Computed values

At the transition-state theory on ωB97M-V//r²SCAN+rVV10 level, the reaction O-H* + SiH2I2 → O-SiH2I* + HI at a full inhibitor layer of (dimethylamino)trimethylsilane (bound by SiMe3(NMe2) + H* → SiC3H9* + C2H7N; 2.8 per nm²), less one molecule per cell, on amorphous SiO2 with 4.1 OH per nm² (1.45 nm² cell, gas at 10 Pa) (remark: not checked against measurements; from a constrained structure, not a true saddle; one patch of a glass that a learned potential made; the slab has a lower form; with estimated vibrations) shows a log10 of the net rate per site in s⁻¹, ignoring competing reactions (250 °C) of -4.4, a log10 of the net rate per site in s⁻¹, ignoring competing reactions (400 °C) of -3.7 and a log10 of the net rate per site in s⁻¹, ignoring competing reactions (550 °C) of -3.2.
At the transition-state theory on r²SCAN+rVV10 level, the reaction [C4H11O3Si]H* + Hf(NMe2)4 → [C4H11O3Si]Hf(NMe2)3* + HNMe2 (Hf(NMe2)4 = tetrakis(dimethylamido)hafnium) at a full inhibitor layer of butyltrihydroxysilane (bound by Si(nBu)(OH)3 → SiC4H11O3* + ½ H2; 5.4 per nm²) on bare Cu(111) (1.48 nm² cell, gas at 10 Pa) (remark: not checked against measurements; from a constrained structure, not a true saddle; the final products' energy is unknown; the reference layer relaxed to a lower form; with estimated vibrations) shows a log10 of the net rate per site in s⁻¹, ignoring competing reactions (150 °C) of -55.1, a log10 of the net rate per site in s⁻¹, ignoring competing reactions (250 °C) of -45.6 and a log10 of the net rate per site in s⁻¹, ignoring competing reactions (350 °C) of -39.1.
At the transition-state theory on r²SCAN+rVV10 level, the reaction [C4H9S]* + Y(MeCp)3 → MeCp* + [C4H9S]Y(MeCp)2 (Y(MeCp)3 = tris(methylcyclopentadienyl)yttrium) at a full inhibitor layer of butanethiol (bound by BuSH → C4H9S* + ½ H2; 5.6 per nm²) on TiN (100), bare (1.78 nm² cell, gas at 10 Pa) (remark: not checked against measurements; an inhibitor lifts off the surface, over an unknown barrier; from a constrained structure, not a true saddle; its electronic state is in doubt; the final products' energy is unknown; the reference layer relaxed to a lower form; with estimated vibrations) shows a log10 of the net rate per site in s⁻¹, ignoring competing reactions (150 °C) of -53.1, a log10 of the net rate per site in s⁻¹, ignoring competing reactions (250 °C) of -43.1 and a log10 of the net rate per site in s⁻¹, ignoring competing reactions (350 °C) of -36.3.
At the transition-state theory on rev-vdW-DF2//r²SCAN+rVV10 level, the reaction O-[C8H11O2Si]* + HfCp(NMe2)3 → O-Hf(C5H5)(NMe2)2* + [C8H11O2Si]NMe2* (HfCp(NMe2)3 = (cyclopentadienyl)tris(dimethylamido)hafnium) at a full inhibitor layer of trimethoxy(phenyl)silane (bound by SiPh(OMe)3 + H* → SiC8H11O2* + CH4O; 2.5 per nm²), less one molecule per cell, on non-crystalline HfO₂ with 6.7 surface OH groups per square nanometer (1.19 nm² cell, gas at 10 Pa) (remark: not checked against measurements; a spectator ligand has slipped on or left its metal; an unconfirmed saddle; one patch of a glass that a learned potential made; other bonds change too; the product can fall back, so it assumes a further step that takes 1 s; the reference layer relaxed to a lower form; with estimated vibrations) shows a log10 of the net rate per site in s⁻¹, ignoring competing reactions (150 °C) of -28.4, a log10 of the net rate per site in s⁻¹, ignoring competing reactions (250 °C) of -26.4 and a log10 of the net rate per site in s⁻¹, ignoring competing reactions (350 °C) of -25.0.
At the transition-state theory on r²SCAN+rVV10 level, the reaction N-H* + Ru(EtCp)(dmpd) → N-Ru(dmpd)* + EtCpH (Ru(EtCp)(dmpd) = (2,4-dimethylpentadienyl)(ethylcyclopentadienyl)ruthenium) at a full inhibitor layer of butanal (bound by butanal → C4H8O*; 0.9 per nm²) on amorphous Si3N4 with 4.3 NH2 and 4.3 NH per nm² (1.16 nm² cell, gas at 10 Pa) (remark: not checked against measurements; crowded by its periodic images; its edge-sharing tetrahedra may be unusually reactive; one patch of a glass that a learned potential made; the slab has a lower form; with estimated vibrations) shows a log10 of the net rate per site in s⁻¹, ignoring competing reactions (150 °C) of -19.0, a log10 of the net rate per site in s⁻¹, ignoring competing reactions (250 °C) of -14.6 and a log10 of the net rate per site in s⁻¹, ignoring competing reactions (350 °C) of -11.7.
At the transition-state theory on rev-vdW-DF2//r²SCAN+rVV10 level, the reaction Si2H6 → SiH2(SiH3)* + H* (with one of the surface's OH pulled off it and onto the Si, so that the unit has no bond to the surface) on non-crystalline Al₂O₃ with 7.2 surface OH groups per square nanometer (1.11 nm² cell, gas at 10 Pa) (remark: this method missed its lab check on sticking probabilities; a lower path may exist; a product has no bond to the surface, and might desorb; includes a surface proton's move; one patch of a glass that a learned potential made; the product can fall back, so it assumes a further step that takes 1 s; the saddle may be that of another motion; the slab has a lower form; with estimated vibrations) shows a log10 of the net rate per site in s⁻¹, ignoring competing reactions (150 °C) of -10.8, a log10 of the net rate per site in s⁻¹, ignoring competing reactions (250 °C) of -11.2, a log10 of the net rate per site in s⁻¹, ignoring competing reactions (350 °C) of -11.5 and a log10 of the net rate per site in s⁻¹, ignoring competing reactions (450 °C) of -11.8.
At the transition-state theory on rev-vdW-DF2//r²SCAN+rVV10 level, the reaction RuO4 → RuO4* (between the inhibitors) at a full inhibitor layer of 1-octanethiol (bound by OctSH → C8H17S* + ½ H2; 5.7 per nm²) on bare Ru(0001) (1.57 nm² cell, gas at 10 Pa) (remark: not checked against measurements; from a constrained structure, not a true saddle; the adsorbed precursor is ionized, so this holds only at about one per cell; the inhibitors move aside, over an unknown barrier; the top may be a constrained point on the way into the layer; with estimated vibrations) shows a log10 of the net rate per site in s⁻¹, ignoring competing reactions (150 °C) of -4.9, a log10 of the net rate per site in s⁻¹, ignoring competing reactions (250 °C) of -3.8 and a log10 of the net rate per site in s⁻¹, ignoring competing reactions (350 °C) of -3.1.
According to transition-state theory on rev-vdW-DF2//r²SCAN+rVV10, the reaction Hf(OiPr)4 → Hf(OiPr)3* + OiPr* (Hf(OiPr)4 = tetraisopropoxohafnium) on Pt (111), bare (1.67 nm² cell, gas at 10 Pa) (remark: this method missed its lab check on sticking probabilities; its electronic state is in doubt; the product can fall back, so it assumes a further step that takes 1 s; the saddle may be that of another motion; with estimated vibrations) has a log10 of the net rate per site in s⁻¹, ignoring competing reactions (150 °C) of -4.4, a log10 of the net rate per site in s⁻¹, ignoring competing reactions (250 °C) of -3.2, a log10 of the net rate per site in s⁻¹, ignoring competing reactions (350 °C) of -2.4 and a log10 of the net rate per site in s⁻¹, ignoring competing reactions (450 °C) of -3.4.
According to transition-state theory on r²SCAN+rVV10, the reaction MoF6 → MoF6* (between the inhibitors) at a full inhibitor layer of trimethoxy(propyl)silane (bound by Si(nPr)(OMe)3 → SiC5H13O2* + CH2O* + ½ H2; 2.0 per nm²) on Mo (110), bare (1.54 nm² cell, gas at 10 Pa) (remark: not checked against measurements; from a constrained structure, not a true saddle; other bonds change too; the adsorbed precursor is ionized, so this holds only at about one per cell; the top may be a constrained point on the way into the layer; with estimated vibrations) has a log10 of the net rate per site in s⁻¹, ignoring competing reactions (250 °C) of 4.2, a log10 of the net rate per site in s⁻¹, ignoring competing reactions (400 °C) of 4.1 and a log10 of the net rate per site in s⁻¹, ignoring competing reactions (550 °C) of 4.1.
At the transition-state theory on rev-vdW-DF2//r²SCAN+rVV10 level, the reaction MoCl5 → MoCl4* + Cl* at a full inhibitor layer of acetylacetone (enol) (bound by Hacac + OH* → C5H7O2* + H2O; 2.5 per nm²), less one molecule per cell, on disordered RuO2 layer on Ru(0001), with 3.8 OH per nm² (a model of ruthenium's native oxide) (1.57 nm² cell, gas at 10 Pa) (remark: not checked against measurements; a structure isn't fully relaxed; its electronic state is in doubt; one patch of a glass that a learned potential made; the product can fall back, so it assumes a further step that takes 1 s; with estimated vibrations) shows a log10 of the net rate per site in s⁻¹, ignoring competing reactions (250 °C) of 1.2, a log10 of the net rate per site in s⁻¹, ignoring competing reactions (400 °C) of 0.9 and a log10 of the net rate per site in s⁻¹, ignoring competing reactions (550 °C) of -1.5.
At the transition-state theory on rev-vdW-DF2//r²SCAN+rVV10 level, the reaction [C5H14NSi]* + Y(MeCp)3 → MeCp* + [C5H14NSi]Y(MeCp)2* (Y(MeCp)3 = tris(methylcyclopentadienyl)yttrium) at a full inhibitor layer of (dimethylamino)trimethylsilane (bound by SiMe3(NMe2) → SiC5H14N* + ½ H2; 2.0 per nm²) on W (110), bare (1.48 nm² cell, gas at 10 Pa) (remark: not checked against measurements; from a constrained structure, not a true saddle; the product can fall back, so it assumes a further step that takes 1 s; with estimated vibrations) shows a log10 of the net rate per site in s⁻¹, ignoring competing reactions (150 °C) of -22.3, a log10 of the net rate per site in s⁻¹, ignoring competing reactions (250 °C) of -21.3 and a log10 of the net rate per site in s⁻¹, ignoring competing reactions (350 °C) of -20.5.
At the transition-state theory on optB88-vdW//r²SCAN+rVV10 level, the reaction O-[C3H9Si]* + Ru(EtCp)2 → O-Ru(EtCp)* + [C3H9Si]EtCp (Ru(EtCp)2 = bis(ethylcyclopentadienyl)ruthenium) at a full inhibitor layer of (dimethylamino)trimethylsilane (bound by SiMe3(NMe2) + H* → SiC3H9* + C2H7N; 2.5 per nm²) on a-Si₂N₂O with mixed termination (1.7 NH₂ + 3.4 OH + 3.4 NH per nm²) (1.18 nm² cell, gas at 10 Pa) (remark: not checked against measurements; from a constrained structure, not a true saddle; its edge-sharing tetrahedra may be unusually reactive; one patch of a glass that a learned potential made; the final products' energy is unknown; the slab has a lower form; with estimated vibrations) shows a log10 of the net rate per site in s⁻¹, ignoring competing reactions (150 °C) of -55.7, a log10 of the net rate per site in s⁻¹, ignoring competing reactions (250 °C) of -45.4 and a log10 of the net rate per site in s⁻¹, ignoring competing reactions (350 °C) of -38.3.